{"formula": "IrCoAl2", "sg": "P4/mmm", "case": "-2% uniaxial strain along [110]", "xc": "DFT (PBE)", "density of states within about 0.2 eV of the Fermi level [states/eV per atom]": 0.273, "mean Fermi velocity [10⁵ m/s]": 4.601, "spin polarisation near the Fermi level [%]": 36.48, "largest spin moment on one atom [μB]": 0.364}
{"formula": "AlGaP2", "sg": "P-3m1", "xc": "PBEsol+D3(BJ)", "density of states within about 0.2 eV of the Fermi level [states/eV per atom]": 0.304}
{"formula": "TaNbCN", "sg": "Pm", "case": "uniaxial ε_[100] = +3%, ε⊥ = 0", "xc": "r2SCAN meta-GGA", "density of states within about 0.2 eV of the Fermi level [states/eV per atom]": 0.503, "energy relative to the unstrained cell [meV/atom]": 9.436, "uniaxial stress, positive in tension [GPa]": 7.674}
{"formula": "Mo3SiC4", "sg": "P-43m", "case": "on the lattice of Sn3SiC4", "xc": "DFT (PBEsol)", "density of states within about 0.2 eV of the Fermi level [states/eV per atom]": 0.771}